We ran HSE06 at r2SCAN's lattice on the (Ti_Si + H_i) complex in β-silicon nitride (P63/m) (charge -1, Cs symmetry, local vibrational mode: the 3rd highest of 8) and found that its harmonic wavenumber is 1370 cm-1.
When the band of the symmetric C-H stretch of CH3 bonded to C (4 modes per cell) at the reacting site after the step Hf(NEtMe)4 → Hf(NEtMe)3* + NEtMe* on p(2×2) asymmetric-dimer phase of bare Si(100) (lateral cell size 1.2 nm²) is calculated with DFT (PBEsol) (remark: the product may have lower forms), the harmonic wavenumber (intensity-weighted mean) is 2932 cm-1.
When the band of the Si-O stretch of O bonded to Hf and Si (mixed with the Hf-O stretch of O bonded to Hf and Si; motion of the slab's own bonds; one mode per cell) at the reacting site before the step O-Hf(C5H5)(NMe2)2* → O-HfH(C5H5)(NMe2)* + MeN=CH2 (earlier: HfCp(NMe2)3 binds at O-H and loses NMe2 as HNMe2) on Q³ α-cristobalite SiO2(101) surface (4.9 SiOH nm⁻²) (lateral cell size 1.6 nm²) is calculated with r2SCAN+rVV10 (remark: such values missed their lab check in r2SCAN+rVV10), the harmonic wavenumber is 1055 cm-1 and the harmonic wavenumber with D in place of H is 1052 cm-1.
When the (Y_Al + H_i) complex in α-alumina (R-3c) (charge +1, C1 symmetry, local vibrational mode: the highest of 3, mainly a stretch of O-H) is calculated with HSE06 at r2SCAN's lattice (remark: rough, as the stretch pulls hard on its neighbours), the harmonic wavenumber is 3336 cm-1.
When the (V_Sn + H_i) complex in rutile tin dioxide (charge -3, C1 but nearly Cs symmetry, local vibrational mode: the highest of 3 found about its light atoms, mainly a stretch of O-H) is calculated with r2SCAN meta-GGA (remark: further local modes may be missing), the harmonic wavenumber is 3498 cm-1, the harmonic wavenumber (D in place of the defect's H) is 2547 cm-1 and the harmonic wavenumber (¹⁸O in place of ¹⁶O at an O 0.98 Å from the defect's H) is 3487 cm-1.
We ran ωB97X-D3(BJ) on gaseous TiF3⁺ (singlet, cation of: titanium trifluoride) and found that its harmonic wavenumber (mode 1 of 6 in ascending order) is 146 cm-1, its harmonic wavenumber (mode 2 of 6 in ascending order) is 215 cm-1, its harmonic wavenumber (mode 3 of 6 in ascending order) is 220 cm-1, its harmonic wavenumber (mode 4 of 6 in ascending order) is 831 cm-1, its harmonic wavenumber (mode 5 of 6 in ascending order) is 915 cm-1 and its harmonic wavenumber (mode 6 of 6 in ascending order) is 915 cm-1.
When gaseous PdOBr⁻ (triplet, anion of: bromooxopalladium) is calculated with ωB97X-D3(BJ), the harmonic wavenumber (mode 1 of 4 in ascending order) is 90 cm-1, the harmonic wavenumber (mode 2 of 4 in ascending order) is 92 cm-1, the harmonic wavenumber (mode 3 of 4 in ascending order) is 218 cm-1 and the harmonic wavenumber (mode 4 of 4 in ascending order) is 742 cm-1.
When gaseous CClI⁻ (doublet, anion of: chloroiodomethylene) is calculated with ωB97X-D3(BJ), the harmonic wavenumber (mode 1 of 3 in ascending order) is 170 cm-1, the harmonic wavenumber (mode 2 of 3 in ascending order) is 410 cm-1 and the harmonic wavenumber (mode 3 of 3 in ascending order) is 574 cm-1.
When the band of the umbrella of CH3 bonded to N (2 modes per cell) at the reacting site after the step O-H* + SiMe2(NMe2)2 → O-SiMe2(NMe2)* + HNMe2 on hydroxylated m-HfO2(-111) with 2.3 terminal and 2.3 bridging OH groups per nm² (lateral cell size 1.3 nm²) is calculated with r2SCAN+rVV10 (remark: such values missed their lab check in r2SCAN+rVV10; the product may have lower forms), the harmonic wavenumber (intensity-weighted mean) is 1446 cm-1.
When gaseous LuOF⁺ (doublet, cation of: fluorooxolutetium) is calculated with ωB97X-D3(BJ), the harmonic wavenumber (mode 1 of 3 in ascending order) is 140 cm-1, the harmonic wavenumber (mode 2 of 3 in ascending order) is 634 cm-1 and the harmonic wavenumber (mode 3 of 3 in ascending order) is 681 cm-1.
We ran DFT (PBEsol) on the band of the O-H stretch of hydrogen-bonded OH2 bonded to Al (the 2nd highest in wavenumber of 6 such; one mode per cell) on AlN(0001) with 0.75 ML OH and 0.25 ML H2O on the top-layer Al atoms (lateral cell size 1.0 nm²) (remark: the slab has an unscreened polarization field) and found that its harmonic wavenumber is 2787 cm-1.
When the (Li_Ga + H_i) complex in wurtzite gallium nitride (P63mc) (charge -1, C3v symmetry, local vibrational mode: the 4th highest of 6, mostly of atoms other than the defect's H and Li, in a phonon gap) is calculated with r2SCAN meta-GGA (remark: its lab check passed, but had no case like this), the harmonic wavenumber is 489 cm-1, the harmonic wavenumber (D in place of the defect's H) is 481 cm-1, the harmonic wavenumber (⁶Li in place of ⁷Li at the defect's Li) is 492 cm-1 and the harmonic wavenumber (¹⁵N in place of ¹⁴N at an N 1.01 Å from the defect's H) is 480 cm-1.